Simulation summary

At the ωB97M-V//ωB97X-D3(BJ) level, the gas-phase dissociation SnMe3I⁻ → SnMe3⁻ + I (remark: not checked against measurements) shows a dissociation energy at 0 K of 1.97 eV.
At the rev-vdW-DF2 level, an ordered monolayer of the carboxylic acid C13H10O2 (R-COOH → RCOO* + ½ H2, R = biphenyl-4-yl) on bare TiN(100) (remark: this kind of calculation missed its lab check) shows a packing density with the lowest energy per molecule (out of 3.2, 3.74 and 4.48) of 4.48 molecules/nm².
According to r2SCAN+rVV10, a single Cu adatom on Cu(111) with a 3:1 Cu:Pd mixed surface layer (remark: the added element's arrangement is assumed) has a distance to the nearest Cu atom (at the easiest hop's saddle) of 2.28 Å, a height above the clean surface's outermost atom (at the easiest hop's saddle) of 1.84 Å, a Bader charge (at the easiest hop's saddle) of 0.12 e and a magnitude of its Hirshfeld spin moment (at the easiest hop's saddle) of 0.00 μB.
At the r2SCAN ΔSCF level, an O atom (neighbours Ga at 1.83 Å (which has 4 O), Zn at 1.96 Å (4 O), In at 2.06 Å (5 O)) in low-density amorphous InGaZnO4 (5.53 g/cm³) (defect-free, quenched sample 4) (remark: not checked against measurements; a learned potential made the glass) shows a core-level O 1s binding-energy shift (relative to its element's mean in the defect-free film) of -0.23 eV.
According to RPBE, interstitial F at the metastable form of the coincidence interface of IrAl(110) with O-terminated α-quartz SiO2(0001) (one solute atom per 1.27 nm², matched at 10:6 surface cells, rotated by 0°, SiO2 strained by 1.4% and -0.6%) (remark: the same calculation in r2SCAN missed its lab check; an idealized interface, with no sites tried inside the SiO2; the partner has distorted; the clean interface may be only metastable; the conductor would break within itself first; the fracture surfaces are metastable; the bare oxygen-rich face may have a lower form) has a Rice-Wang change in the work of separation per solute atom (negative if embrittling) (solute on the IrAl fracture surface) of -1.72 eV.
According to PBE0-D3(BJ)//ωB97X-D3(BJ), the gas-phase dissociation GeH3(iBu) → GeH3 + iBu (remark: not checked against measurements) has a bond dissociation energy at 0 K of 3.10 eV.
At the r2SCAN+rVV10//rev-vdW-DF2 level, the reaction MoO2Br2* + Al* → MoO2Br* + AlBr* on Mo(321) (remark: this method puts whole depositions too far uphill) shows a reaction energy (each species adsorbed separately) of -0.14 eV.
At the DFT-r2SCAN level, an extra Zn atom in organosilicate glass (SiCOH) with CH2 as a quarter of its bridges (charge +2, mean over cells' lowest sites) (remark: this method missed its lab check; the glass is a bond-switching model) shows a distance from Zn to its nearest atom of 1.96 Å.
According to DFT-PBEsol, AlN (P63mc) (wurtzite structure, in biaxial tension in (10-10), equal strains in the plane, free along its normal) has a mean in-plane true stress (at 12% biaxial strain) of 34.1 GPa, a mean in-plane true stress (at 14% biaxial strain) of 36.7 GPa, a mean in-plane true stress (at 16% biaxial strain) of 38.0 GPa and a mean in-plane true stress (at 18% biaxial strain) of 37.9 GPa.
According to ωB97M-V without VV10//ωB97X-D3(BJ), gaseous CClBr2I (name: dibromochloroiodomethane) has a dipole moment of 0.40 D.
According to transition-state theory on HSE06-D3(BJ)//r2SCAN+rVV10 (no better than guessing on published processes), the initial uptake of BCl3 with no inhibitor on bare Si(100), with buckled dimers (p(2×2)) versus methylated amorphous SiO2 (a model of SiOCH), with 2.8 Si-CH3 and 1.4 OH per nm² (precursor at 10 Pa) (remark: r2SCAN+rVV10 missed its lab check on sticking probabilities; first steps on ideal surfaces, not a film's selectivity; one patch of a glass that a learned potential made; the slab may have a lower form; this approach missed its lab check on selectivity; uptake on bare Si may be too high) has a log10 of the uptake rate on bare Si over that on SiOCH (400 °C) of 4.7 and a log10 of the uptake rate on bare Si over that on SiOCH (500 °C) of 3.6.
According to ωB97X-D3(BJ) (ωB97X-V for some structures), the gas-phase oxidative addition Ru(PhEt) + NH3 → RuH(PhEt)(NH2) (PhEt: ethylbenzene) has an activation entropy at 298 K and 1 bar (from separated reactants, triplet path) of -137.2 J/(mol K) and a zero-point contribution to the activation enthalpy (from separated reactants, triplet path) of -5.7 kJ/mol.